crystal; symmetry; system; theory; remark; result
(100) tetragonal Al2 In1 Zn2 surface; No. 139; 5.9 Å film; HSE06; -; theoretical electronic band gap 0.0 eV
monoclinic Pt1 Rh2 Y1; No. 12; Ag substitutional on Pt (site 1 of 2), 1 in 9; PBEsol; -; DOS within ~0.4 eV of E_F 0.676 states/eV per atom
Br6 Na1 Rb2 Rh1; -; (10-10) thin film, about 13 Å thick (on the ordered crystal's own axes), with Tl for the outermost Rb; HSE06; -; electron affinity 3.9 eV
TaNbMo2; Cmm2; (100) surface, 9.5 Å film; HSE06; -; theoretical electronic band gap 0.0 eV
(110) tetragonal Ru2 W1 Zn1 surface; No. 123; 8.6 Å film; HSE06; doubtful: it includes the strain energy of another functional's geometry; surface energy per unit area 2.6 J m-2
tetragonal Hf2 Mg1 Zr1; No. 99; -; PBEsol; -; "DOS within ~0.2 eV of E_F 0.891 states/eV per atom; average Fermi velocity 2.975 10⁵ m/s; Hill shear modulus 40.79 GPa; VRH Young's modulus 104.5 GPa; elastic modulus C11 159.8 GPa; elastic modulus C12 33.04 GPa"
monoclinic ordered Sn0.5Ge0.5; No. 4; neutral Sn vacancy (site 3 of 3), 24-atom cell, Sn-rich; HSE06; doubtful: it includes the strain energy of another functional's geometry; defect formation energy 2.3 eV
Ca2AgIn; Fm-3m; (110) surface, 7.9 Å film; HSE06; -; workfunction 3.3 eV
(11-20) trigonal Hf1 N1 W1 surface; No. 156; 7.8 Å film; r²SCAN+D3(BJ); -; DOS within ~0.2 eV of E_F 0.545 states/eV per atom
Ti2Ge; P31m; Zn substituting for Ge (site 1 of 2), 1 in 9; r2SCAN; -; "lattice parameter a 6.957 Å; c-axis length 3.487 Å; ⟨d⟩ from the doped site to its 9 NNs 2.608 Å; relative variation of the volume per atom -0.037 %"
tetragonal Ag2 Mg1 Sn1; No. 123; -; HSE06; -; DOS within ~0.4 eV of E_F 0.249 states/eV per atom
cubic LuB12 (lutetium dodecaboride); No. 225; -; LDA; -; DOS within ~0.4 eV of E_F 0.075 states/eV per atom